First-principles data

## ScAgPdIn (F-43m)
r²SCAN results
heat of formation: -0.61 eV/atom

## ordered CuGa$_{0.5}$Al$_{0.5}$SSe (C2, monoclinic)
GGA-PBEsol results
heat of formation: -0.62 eV/atom

## Sn3CdZn2O6 (P3m1)
GGA-PBEsol results
heat of formation: -1.09 eV/atom

## CuHg$_2$AlS$_4$ (I$\bar{4}$, tetragonal)
PET-MAD-S 1.6 (machine-learned potential) results
heat of formation: -0.61 eV/atom